Calculated properties

1. BSi2Ti6 (P-62m), (0001)-plane biaxial strain: +3%, cell clamped out of plane: PBEsol electronic DOS in a window of about ±0.2 eV centered on the Fermi energy 0.656 states/eV per atom